Simulation summary

| Crystal | Space group | Theory | Strongest infrared line [cm-1] | Strongest infrared line's intensity [km/mol] | Total infrared intensity [km/mol] | Highest polar longitudinal frequency [cm-1] |
|---|---|---|---|---|---|---|
| double perovskite Sr₂MnMoO₆ | P2₁/c | r2SCAN+U and HSE06 | 560 | 1524 | 12301 | 740 |